Computed values

bixbyite indium sesquioxide, Cr_{In}, In site with O coordination number 6 and average bond distance 2.19 Å, supercell moment 1 μB for charge +2, 2 μB for charge +1; DD-r2SCAN; (+/2+) charge transition level above the VBM 0.78 eV; (+/2+) charge transition level below the CBM 2.74 eV
alpha-aluminium oxide (space group R-3c), N_{i}; r2SCAN with HSE06 band edges (remark: a lower state may be missing; an unsure finite-size correction; the host's gap may be too narrow); (+/3+) charge transition level above the VBM 2.29 eV; (+/3+) charge transition level below the CBM 5.82 eV
V_Hf center (V = vanadium) in free-standing monolayer HfSe2 (1T polytype); r2SCAN+rVV10 (remark: such values missed their lab check); (2-/-) charge transition level above the VBM 1.04 eV; (2-/-) charge transition level below the CBM -0.08 eV; vacuum-referenced (-1/-2) charge transition level -4.86 eV
beta-Si3N4 (space group P63/m), Mg on Si's site next to a vacancy of N, on the N site with 3 Si neighbours at a mean 1.74 Å, net spin 1 μB at charge -2 and 0 μB at charge -3; HISS (remark: the pair isn't bound at some charges; this method missed its lab check); (3-/2-) charge transition level above the VBM 5.49 eV; (3-/2-) charge transition level below the CBM 1.13 eV
HfO2 (space group P42/nmc), interstitial Ni; DD-RSH-CAM (remark: a lower state may be missing; less sure for a partly filled d or f shell; this method missed its lab check); (2+/4+) charge transition level above the VBM 1.85 eV; (2+/4+) charge transition level below the CBM 5.47 eV; (+/2+) charge transition level above the VBM 5.26 eV; (+/2+) charge transition level below the CBM 2.06 eV; (2-/+) charge transition level above the VBM 6.24 eV; (2-/+) charge transition level below the CBM 1.07 eV
β-gallia, (F_{O}–V_{Ga}) defect complex, energetically preferred configuration in each charge state; r²SCAN (remark: not checked against measurements); (2-/-) charge transition level above the VBM 1.24 eV; pressure coefficient of ε(-1/-2) − EV 18 meV/GPa; pressure derivative of the (-1/-2) level depth below the conduction-band minimum 27 meV/GPa
zinc-blende gallium(III) arsenide, (Si_{Ga}–V_{As}) defect complex, net magnetization 0 μB (q = +2), 1 μB (q = +1), metastable geometry for q = +2; DD-r2SCAN (remark: one charge is never the lowest (negative U); the pair isn't bound at some charges); (+/2+) charge transition level above the VBM 0.63 eV; (+/2+) charge transition level below the CBM 0.72 eV
zinc-blende gallium(III) phosphide (space group F-43m), (O_{P}–Si_{Ga}) defect complex, energetically preferred configuration in each charge state; r²SCAN (remark: the pair may not be bound; not checked against measurements); (0/2+) charge transition level above the VBM 0.60 eV; pressure coefficient of ε(+2/0) − EV -44 meV/GPa; pressure derivative of the (+2/0) level depth below the conduction-band minimum 25 meV/GPa
germanium-I, W_{Ge}, energetically preferred configuration in each charge state; HSE06 (remark: the spin is unsure); (-/0) charge transition level above the VBM 0.72 eV; pressure coefficient of ε(0/-1) − EV -3 meV/GPa; pressure derivative of the (0/-1) level depth below the conduction-band minimum 53 meV/GPa
Si2ON2 (space group Cmc21), F on N's site; DD-RSH-CAM (remark: a charge may not be stable; the host's gap may be too wide); (-/0) charge transition level above the VBM 5.75 eV; (-/0) charge transition level below the CBM 2.35 eV; (2-/-) charge transition level above the VBM 5.76 eV; (2-/-) charge transition level below the CBM 2.35 eV
a-In-Ga-Zn-O (In:Ga:Zn = 4:2:3) containing an O_i defect, site where the 0 charge state forms a peroxide anion, each O coordinated to two In, at 2.11 and 2.29 Å for one O and 2.17 and 2.21 Å for the other; r²SCAN (remark: a learned potential made the glass; not checked against measurements, and a related check on crystals missed; one site in one model); (2-/0) charge transition level above the VBM 0.76 eV
arsenic(III) selenide (As2Se3) (space group C2/m), Cu_{As}, Wyckoff letter i, multiplicity 4, bonded to 6 Se, mean bond length 2.68 Å; DD-RSH-CAM (remark: less sure for a partly filled d or f shell; a charge may not be stable; this method missed its lab check); (2-/-) charge transition level above the VBM 0.84 eV; (2-/-) charge transition level below the CBM 0.09 eV
CaF2 (space group Fm-3m), vacancy of F, in its lowest form at each charge; HSE06 (remark: not checked against measurements); (0/+) charge transition level above the VBM 7.64 eV; pressure coefficient of ε(+1/0) − EV 4 meV/GPa; pressure derivative of the (+1/0) level depth below the conduction-band minimum 72 meV/GPa
zinc-blende indium(III) phosphide (space group F-43m), I_{P}; HSE06 + a hydrogenic model with r2SCAN's band mass; (+/2+) charge transition level above the VBM 1.38 eV; (+/2+) charge transition level below the CBM 0.03 eV; (0/+) charge transition level above the VBM 1.42 eV; (0/+) charge transition level below the CBM 0.00 eV
nitrogen-on-oxygen substitutional defect in amorphous indium-gallium-zinc oxide (In:Ga:Zn molar ratio of 2:1:2), O site with Ga–O = 1.90 Å and Zn–O = 2.05, 2.05, 2.05 Å before defect formation; HSE06 (remark: a learned potential made the glass; not checked against measurements, and a related check on crystals missed; one site in one model); (-/+) charge transition level above the VBM 2.17 eV
Zn_Sn substitutional impurity in free-standing monolayer SnSe with a puckered honeycomb lattice; HSE06 (remark: an unsure charge correction; such values missed their lab check); (0/2+) charge transition level above the VBM -0.21 eV; (0/2+) charge transition level below the CBM 1.81 eV; vacuum-referenced (+2/0) charge transition level -4.99 eV
Mo-site Zn in free-standing 2H-MoS2 single layer; r2SCAN+rVV10+SOC (remark: its spin or shape changed in this method; such values missed their lab check); (2-/-) charge transition level above the VBM 2.06 eV; (2-/-) charge transition level below the CBM -0.33 eV; vacuum-referenced (-1/-2) charge transition level -4.07 eV
Pb_In defect in a free-standing InSe monolayer; r2SCAN+rVV10+SOC (remark: such values missed their lab check); (0/+) charge transition level above the VBM 1.05 eV; (0/+) charge transition level below the CBM 1.00 eV; vacuum-referenced (+1/0) charge transition level -5.19 eV; (-/0) charge transition level above the VBM 1.69 eV; (-/0) charge transition level below the CBM 0.36 eV; vacuum-referenced (0/-1) charge transition level -4.55 eV
argutite (germanium oxide), B_{Ge}; G₀W₀@r2SCAN + r2SCAN relaxation energies (remark: the host's gap may be too narrow; the carriers probably lie mostly on the host's atoms; not converged with the cell's size; not checked against measurements); (2+/3+) charge transition level above the VBM 0.74 eV
free-standing 1T-HfS2 monolayer with Cu at the Hf site; dielectric-dependent range-separated hybrid r2SCAN (remark: the defect holds the carrier little better than the perfect sheet does; an unsure charge correction; such values missed their lab check); (+/2+) charge transition level above the VBM 0.04 eV; (+/2+) charge transition level below the CBM 3.02 eV; vacuum-referenced (+2/+1) charge transition level -7.46 eV
F substituting for Se beside an empty Se site in the other Se sublayer of an unsupported 2H-WSe2 monolayer; rev-vdW-DF2 (remark: such values missed their lab check); (0/+) charge transition level above the VBM 0.57 eV; (0/+) charge transition level below the CBM 1.03 eV; vacuum-referenced (+1/0) charge transition level -4.75 eV; (-/0) charge transition level above the VBM 1.37 eV; (-/0) charge transition level below the CBM 0.23 eV; vacuum-referenced (0/-1) charge transition level -3.95 eV
bromellite (beryllia), (V_{O}–H_{i}) defect complex, energetically preferred configuration in each charge state; HSE06 (remark: not checked against measurements); (3-/-) charge transition level above the VBM 8.41 eV; pressure coefficient of ε(-1/-3) − EV 38 meV/GPa; pressure derivative of the (-1/-3) level depth below the conduction-band minimum 12 meV/GPa
W-site La in free-standing 2H-WS2 single layer; dielectric-dependent range-separated hybrid r2SCAN (remark: such values missed their lab check); (0/+) charge transition level above the VBM 0.34 eV; (0/+) charge transition level below the CBM 2.59 eV; vacuum-referenced (+1/0) charge transition level -6.09 eV; (-/0) charge transition level above the VBM 1.39 eV; (-/0) charge transition level below the CBM 1.54 eV; vacuum-referenced (0/-1) charge transition level -5.05 eV
zinc-blende GeSi (space group F-43m), Ag on Ge's site; HSE06 (remark: less sure for a partly filled d or f shell); (0/+) charge transition level above the VBM 0.17 eV; (0/+) charge transition level below the CBM 0.92 eV; (-/0) charge transition level above the VBM 0.52 eV; (-/0) charge transition level below the CBM 0.57 eV